When the reaction Ru(C2H5)Cp(CO)2* → Ru(cyclo[CCHCHCHCH])(C2H5)(CO)2* + H* on Ru(10-15) precovered with 8.9 CO per nm² (A = 1.69 nm²) is calculated with optB88-vdW//rev-vdW-DF2 (remark: the same calculation in rev-vdW-DF2 missed its lab check on clean surfaces' barriers; the barrier may be far too high, as the path may not begin at the reactant's lowest pose; any barrier to entering the layer is left out), the energy of the transition state relative to the gas-phase reactant is -0.94 eV.